Calculated properties

Mo(NH3)Br_ads → MoBr_ads + NH3_ads on Mo2N(001) (β phase, Mo/N surface termination) | harmonic transition-state theory on optB88-vdW//rev-vdW-DF2 (remark: the same calculation in rev-vdW-DF2 missed its lab check on barriers) | log10(k_f/s⁻¹) at 200 °C 6.5 | log10(k_f/s⁻¹) at 300 °C 7.6 | log10(k_f/s⁻¹) at 400 °C 8.3
bare Cu(100), one impact of a neutral 25 eV Ar atom, incident along the normal, on a line that passes 0.95 Å from Cu at the top and 1.75 Å from Cu at the top, slab at 0 K, depths below the host's highest atom, negative above it | r2SCAN molecular dynamics (remark: one trajectory, not a mean) | projectile's kinetic energy 35.8 fs into the simulation 6.83 eV | projectile's kinetic energy 48.7 fs into the simulation 3.55 eV | projectile's kinetic energy 87.3 fs into the simulation 3.04 eV | projectile's kinetic energy 103.9 fs into the simulation 3.29 eV | projectile's kinetic energy 120.1 fs into the simulation 3.33 eV | projectile's kinetic energy 152.6 fs into the simulation 3.31 eV
elementary step (CH3)3CNH2* → CH3C(CH2)(CH3)NH2* + H* on CH3-covered Ru(0001) with 5.9 preadsorbed CH3 per nm², surface cell area 1.02 nm² | rev-vdW-DF2 (remark: this method missed its lab check on clean surfaces' barriers; any barrier to entering the layer is left out) | apparent activation energy relative to the gas-phase reactant 0.03 eV
single W atom adsorbed on the Rh(111) surface at a biaxial tensile strain of 1.5% | r2SCAN+rVV10 (remark: not checked against measurements; the slab's magnetism may be an artefact) | minimum activation energy for surface diffusion by hopping 0.472 eV
diffusion of the pair of substitutional P and a vacancy on Si sites along the coincidence interface of tetragonal WSi2(110) with Ti-terminated TiN(111), 4:9 surface unit cells, twist angle 0.2°, in-plane strain in TiN of 1.2% and 0.4% | RPBE (remark: the same calculation in r2SCAN missed its lab check; an idealized interface) | ΔE_seg (reference: same defect in bulk WSi2, negative = segregation favored) -1.13 eV
CrO2Cl2 + H2O2 → CrO2(OOH)Cl + HCl protolysis transition state in the gas phase, on the singlet surface | ωB97X-D3(BJ) | absolute value of the imaginary frequency 219 cm^-1 | length of the additional Cl-H bond between the two reactants 2.12 Å | Mayer bond order of the extra chlorine–hydrogen bond connecting the two reactant fragments 0.14 | Σq_Hirshfeld (atoms of reactant 1) -0.13 e
a-In–Ga–Zn–O with cation ratio In:Ga:Zn = 5:1:6, Ga atom (bonded to 4 O; 3.93 Å from the defect) at an O vacancy (charge +2; the missing O was bonded to 1 In and 3 Zn; nearest metals Zn at 2.2 Å, In at 2.3 Å, Zn at 2.3 Å, Zn at 2.9 Å and Zn at 3.7 Å) | r2SCAN (remark: such values missed their lab check; a learned potential made the glass; includes a lasting rearrangement of the glass) | quadrupole interaction constant C_Q of the ⁷¹Ga nucleus -16.6 MHz | asymmetry η_Q of the quadrupole coupling tensor 0.71
amorphous phase of Hf2Si2O5N2, reaction Si-O + HCl → Si-Cl + H-O of one molecule with one Si-O bond, single bond site chosen for a low-lying transition state (Si–O, 1.58 Å), Si attacked with 4 O bonded, O leaving with 1 Si and 1 Hf bonded at 139° to the bond, in the final (product) state | r2SCAN+rVV10 (remark: a learned potential made the glass; other bonds change too; the molecule splits at another bond first; the attacked bond doesn't fully break) | QTAIM charge of the attacked Si center 3.20 e | Bader charge of the leaving oxygen -1.41 e | QTAIM charge of the molecule's Cl atom -0.76 e | AIM charge on the hydrogen atom being transferred 0.62 e
HfO2 [Pca21], N on O's site, on the O site with 3 Hf neighbours at a mean 2.10 Å, net spin 1 μB at charge 0 and 0 μB at charge -1, in a metastable form at charge -1 | DD-r2SCAN (remark: such barriers missed their lab check, and real ones can be far lower) | electron capture barrier E_b (classical, CCD, initial charge state q = 0) 1.72 eV | Marcus activation energy for electron capture by the defect in charge state 0 1.54 eV | hole capture barrier E_b (classical, CCD, initial charge state q = -1) 0.55 eV | Marcus barrier height for hole trapping at the defect with charge -1 0.49 eV
bare C54-TiSi2(001), C atom (in C3CoO3; bonded to O and Co, and to Si and Ti of the surface) of reacted Co(CO)3(NO) (split into C3CoO3 (on Si and Ti), N (on Si and Ti) and O (on Si and Ti)), coverage 0.64 per nm² | RPBE ΔSCF on r2SCAN+rVV10 geometries (remark: its lab check passed, but had no case like this; the thin slab distorts; the surface is metastable, as it has a lower form; other products may be lower) | C 1s binding energy (referenced to the Fermi level, calibrated to one measured line) 285.41 eV
TiTaN2 [I41/amd], Bi on N's site, an ordered alloy | r2SCAN (remark: not checked against measurements) | defect formation energy of dissolved Bi, chemical potentials set by bulk Bi and N2 11.97 eV
gas-phase reaction Ru(dmpd)2 + C6H5OH → Ru(OC6H5)(dmpd) + Hdmpd, second reactant: a molecular model of a phenolic hydroxyl; surface modeled: an oxidised carbon mask, or a resist; Hdmpd: 2,4-dimethyl-1,3-pentadiene, dmpd: 2,4-dimethylpentadienyl | r2SCAN-D4//ωB97X-D3(BJ) (remark: not checked against measurements; the saddle lies below the separated products; part of the path wasn't followed, so the barrier may be higher) | H(TS) − H(separated reactants) at 298 K on the singlet (S = 0) surface 32.6 kJ/mol
clean (0001) surface of cobalt, O atom (bonded to C, and to Co of the surface; one of 2 alike) of intact adsorbed CoCp(CO)2, coverage = 1.19/nm2 | PBEsol ΔSCF on r2SCAN+rVV10 geometries (remark: not checked against measurements) | E_B(O 1s) plus adsorbate-free surface work function, minus E_B of O bonded to C in gaseous CoCp(CO)2 -3.06 eV
α-quartz SiO2(10-10) with 7.6 vicinal silanols per nm², band of the rock of CH3 bonded to Si (mixed with the antisymmetric Si-C stretch of CH3 bonded to Si; motion of the slab's own bonds; the 3rd highest in wavenumber of 3 such; 2 modes per cell) at the reacting site after the step O-H* + SiMe3(NMe2) → O-SiMe3* + HNMe2, 1.3 nm² cell | r2SCAN+rVV10 (remark: the product may have lower forms; less sure, as it couples to atoms that were held) | proportion of the band due to the named motion 57 %
Ru(acac)2(CO)2 adsorbed on Al-terminated RuAl(100) precovered with 14.9 Al per nm², 1.61 nm² cell, acac: acetylacetonate | RPBE//rev-vdW-DF2 (remark: the same calculation in rev-vdW-DF2 missed its lab check on clean surfaces; the program warned about an electronic state; an adsorbed state may be short-lived; the layer is metastable; the clean surface was searched harder than the layer; it binds differently on the clean surface) | weakening of adsorption relative to the clean surface (positive if weaker) 2.71 eV
the reaction Ta((CH3)3CN)(N(CH3)2)2(NH3)* → Ta((CH3)3CN)(N(CH3)2)2(NH2)* + H* on N-terminated ε-TaN(10-11) | r2SCAN+rVV10//rev-vdW-DF2 (remark: this method puts whole depositions too far uphill) | surface reaction energy ΔE, each adsorbate in its own cell -1.56 eV
InGaZnO4 [P2/m], In vacancy adjacent to a N-for-O substitution, Ga and Zn ordered in rows, charge -1, spin 1/2, on the In site with 6 O at a mean 2.19 Å and the O site with 1 Ga and 3 In at a mean 2.15 Å, about C1 symmetry, nucleus: O with 1 N at 1.35 Å, 1 Zn at 2.10 Å and 1 In at 2.31 Å, part of the defect, 1.35 Å from the atom with the most spin | r2SCAN on HSE06 geometries (remark: this charge is never the stable one; in a test radical the isotropic part was over 25% off the all-electron value) | Fermi contact hyperfine coupling a_iso of ¹⁷O -47.0 MHz | axial component of the ¹⁷O hyperfine tensor, (A∥ − A_iso)/2 -44.5 MHz
gas-phase dissociative electron attachment e⁻ + Sc(NH2)(NEtMe)2 → Sc(NEtMe)2⁻ + NH2 | PBE0-D3(BJ)//ωB97X-D3(BJ) (remark: not checked against measurements) | thermodynamic threshold energy at 0 K 3.71 eV
GaAs, interstitial Mn, defect conc. 1E20/cm3, q = +2, 5 unpaired e⁻, excl. free-carrier scattering | PBEsol (partly with r2SCAN force constants) + T-matrix and Boltzmann transport (remark: the same calculation in r2SCAN missed its lab check on dopants that give free carriers; the defect's scattering is probably a little low; leaves out scattering by the defect's spin or reorientation) | lattice thermal conductivity κ_L at 300 K with the defect modeled as a massless force-constant perturbation 28.6 W/m·K
monoclinic ZrO2 [P2_1/c], Cu-for-Zr substitution, net magnetization 0 μB (q = -1), 1 μB (q = -2) | r2SCAN (remark: the spin is unsure) | total mass-weighted distortion ΔQ (-1/-2) 1.77 amu^½ Å | ΔR_max between charge states -1 and -2 0.14 Å
reaction [Cu(C6H4N3)(H2O)] + C6H4N3⁻ ⇌ [Cu(C6H4N3)2]⁻ + H2O in aqueous solution, ligand, in any protonation state: benzotriazole | r2SCAN-D4/SMD//B3LYP-D4 with no outer waters (remark: the same calculation in ωB97M-V/SMD missed its lab check; the method's mean absolute error on like measurements is 10.1 log units) | log K for binding at 25 °C 10.9
gaseous SeCl(NHMe), name: chloro(methylamido)selenium | binary-encounter-Bethe (BEB) theory on Hartree-Fock orbitals with an ωB97M-V threshold (remark: this method missed its lab check) | maximum total electron-impact ionization cross section 12.1 Å²
Si2CN4 [Aea2], interstitial W, W chemical potential of -1.76 eV relative to its elemental reference | r2SCAN with HSE06 band edges (remark: a lower state may be missing; the host itself is unstable; the chemical potentials are unsure; not checked against measurements) | charge-state +1 formation energy (E_F at the VB maximum) 3.00 eV | charge-state 0 formation energy (E_F at the VB maximum) 4.93 eV | charge-state -1 formation energy (E_F at the VB maximum) 8.99 eV | charge-state -2 formation energy (E_F at the VB maximum) 14.06 eV | defect formation energy with E_F halfway between the VBM and CBM 4.93 eV
4H-SiC, interstitial N adjacent to a Ti-for-Si substitution, 4H polytype, charge 0, spin 1/2, on the quasi-cubic site of Si, about Cs symmetry, nucleus: Si with 4 C at 1.85 to 1.89 Å, 2.65 Å from the atom with the most spin, mean of 2 alike | DD-PBE0 on HSE06 geometries (remark: the isotropic part lacks core polarization) | Si-29 contact hyperfine constant -90.0 MHz | anisotropic ²⁹Si hyperfine constant b (A∥ = a + 2b) -14.2 MHz
rutile GeO2 [P42/mnm], As on Ge's site next to N on O's site, charge 0, Cs symmetry, local vibrational mode: the only one | r2SCAN (remark: its lab check passed, but had no case like this) | harmonic ¹⁴N → ¹⁵N isotope shift for the defect N atom -27.1 cm^-1 | ¹⁶O → ¹⁸O isotope shift of the harmonic frequency for a nearby O atom -4.1 cm^-1
the aqueous reaction HCl + Ti(OH)(OSiH3)3 → SiH3(OH) + TiCl(OH)(OSiH3)2, undissociated molecules at 1 mol/L in pure water, no explicit solvent | DLPNO-CCSD(T)/CBS//B3LYP-D4 plus ωB97M-V/SMD solvation (remark: checked against only a few measurements) | ΔG of reaction (25 °C) -20.0 kJ/mol
bixbyite In2O3 [Ia-3], O self-interstitial adjacent to a Si-for-In substitution, charge -1, C1 symmetry, local vibrational mode: the 3rd highest of 6 found about its light atoms, mainly a stretch of O-Si | HSE06 at r2SCAN's lattice (remark: its lab check passed, but had no case like this; further local modes may be missing) | vibrational frequency in the harmonic approximation 888 cm^-1
conversion of surface-bound WCl5 and AlH3 into surface-bound AlH3Cl and WCl4 on W(110) | harmonic transition-state theory on r2SCAN+rVV10//rev-vdW-DF2 (remark: the same calculation in rev-vdW-DF2 missed its lab check on barriers; close to its periodic image, so may depend on the cell's size; only an estimate, as no saddle converged) | log10 of the site-normalized forward rate constant in s⁻¹ at unit coverages, 200 °C 10.8 | log10 of the site-normalized forward rate constant in s⁻¹ at unit coverages, 300 °C 11.0 | log10 of the site-normalized forward rate constant in s⁻¹ at unit coverages, 400 °C 11.1 | base-10 logarithm of the per-site reverse rate constant in s⁻¹ at 300 °C and unit coverages 3.1
a-InGaO (In:Ga = 1:5), Ga atom (bonded to 4 O; 3.83 Å from the defect) at an O vacancy holding one H (charge +1; as H on metal; the missing O was bonded to 3 Ga; nearest metals Ga at 2.0 Å, Ga at 2.1 Å, Ga at 2.2 Å, In at 3.5 Å and In at 3.7 Å) | r2SCAN (remark: not checked against measurements; a learned potential made the glass; without the cell's charged background, about 0.2 eV higher per unit of positive charge; with the core hole its sign may differ) | initial-state Ga 1s core-level shift (CLS) from the mean Ga binding energy in the defect-free film 0.00 eV | ΔE_B(Ga 1s, initial state) with respect to the same site in the defect-free cell 0.08 eV
interstitial Zn near the interface of amorphous SiO2 on amorphous InGaZnO4 (model 2), 0.7 Å into the amorphous SiO2 from interface 1, bonded to 4 O at charge +2, bonded to 4 O at charge 0, Fermi level at the VBM of amorphous InGaZnO4, against hcp Zn | HISS (remark: one site in one model; includes a wider rearrangement of the stack; a hybrid's energy for a metal is a doubtful reference; not checked against measurements) | formation energy of the 0 charge state -0.01 eV
O vacancy near the interface of monoclinic HfO2 with its (001) face on amorphous SiO2, distance to interface 1 = 0.7 Å, in m-HfO2 | HISS (remark: one site in one model; a metastable level in HSE06; the defect moves or rebonds away from this site; its rebonding leaves an atom further out short of a bond; the same calculation in HSE06 missed its lab check) | trap level E_t(+1/0) above E_V of monoclinic HfO2 5.22 eV
bare Mo(110), intact adsorbed Ti(OiPr)4, coverage 0.65 per nm² | r2SCAN on r2SCAN+rVV10 geometries | work function (WF) of the surface with the adsorbed species 3.06 eV